compound, system, method, remark, ¹⁷O QCC (C_Q) [MHz], electric field gradient asymmetry parameter
amorphous InGaZnO4 of low density (4.75 g/cm³), "O atom (bonded to 1 Ga and 2 Zn; 3.62 Å from the defect) at interstitial H (charge -1; as H on metal; nearest metals Zn at 1.6 Å, In at 2.5 Å, Zn at 2.7 Å, Zn at 3.0 Å and In at 3.1 Å)", r2SCAN, such values missed their lab check; a learned potential made the glass; usually not the lowest form at this charge; includes a lasting rearrangement of the glass, 3.95, 0.73